DFT results

- substitutional Ag at a site 2.3 Å below the Ru(10-11) surface: BEEF-vdW on rescaled rev-vdW-DF2 geometries (remark: the same calculation in rev-vdW-DF2 missed its lab check on pure metals) substitution energy (Ag taken from solid Ag, Ru returned to solid Ru) 2.23 eV, segregation energy (from the like site 4.4 Å deep, negative if this site is favored) 0.37 eV
- one Zn dopant at a first-layer Cu lattice site of the Cu(100) slab: RPBE on rescaled rev-vdW-DF2 geometries (remark: the same calculation in rev-vdW-DF2 missed its lab check on pure metals) substitution energy (Zn taken from solid Zn, Cu returned to solid Cu) -0.43 eV, segregation energy (from the like site 5.4 Å deep, negative if this site is favored) -0.21 eV
- Zn in place of one Al atom 2.1 Å below the Al/Ru-terminated RuAl(110) surface: RPBE on rescaled rev-vdW-DF2 geometries (remark: the same calculation in rev-vdW-DF2 missed its lab check on pure metals) substitution energy (Zn taken from solid Zn, Al returned to solid Al) 1.66 eV, segregation energy (from the like site 4.2 Å deep, negative if this site is favored) 0.00 eV
- Ir in place of one Si atom 2.7 Å below the Si-terminated hexagonal MoSi2(10-11) surface: r2SCAN+rVV10 on rescaled rev-vdW-DF2 geometries (remark: the same calculation in rev-vdW-DF2 missed its lab check on pure metals) substitution energy (Ir taken from solid Ir, Si returned to solid Si) 1.27 eV, segregation energy (from the like site 4.5 Å deep, negative if this site is favored) -0.66 eV